Crystal & Space group & System & Theory & Remark & Result \\
\hline
baddeleyite-type HfO$_{2}$ & - & In-vacancy pair (In$_{Hf}$–V$_{O}$), on O bonded to 3 Hf at 2.08 Å on average, magnetization 1 μB per cell at charge 0 and 0 μB per cell at charge -1 & HISS & one charge is never the lowest (negative U); such values missed their lab check & vertical transition energy for radiative electron capture, initial charge state 0 1.00 eV; vertical optical ionization energy, electron to the conduction band, initial charge state -1 4.21 eV \\
Si & - & Sn-vacancy complex (Sn$_{Si}$–V$_{Si}$), M$_{tot}$ = 1 μ_B at q = -1, M$_{tot}$ = 0 μ_B at q = -2 & r2SCAN & it has rearranged away from the named sites; one charge would lose its carrier to a band; such energies were too low in their lab check & photon energy of vertical emission on hole capture at charge -2, if radiative 0.75 eV \\
α-quartz SiO$_{2}$ & P3$_{2}$21 & oxygen–silicon divacancy (V$_{O}$–V$_{Si}$), M$_{tot}$ = 1 μ_B at q = +1, M$_{tot}$ = 0 μ_B at q = 0 & HSE06 & one charge is never the lowest (negative U); such energies were too low in their lab check & vertical transition energy for radiative electron capture, initial charge state +1 4.48 eV; vertical photoionisation energy for hole release from charge state +1 3.34 eV \\
alpha-Al$_{2}$O$_{3}$ & R$\bar{3}$c & Ir substituting for Al (Ir$_{Al}$), M$_{tot}$ = 0 μ_B at q = 0, M$_{tot}$ = 1 μ_B at q = -1 & HISS & such values missed their lab check & vertical transition energy for radiative electron capture, initial charge state 0 0.50 eV; vertical optical ionization energy, electron to the conduction band, initial charge state -1 4.36 eV; photon energy of vertical emission on hole capture at charge -1, if radiative 5.09 eV; vertical photoionisation energy for hole release from charge state 0 8.95 eV \\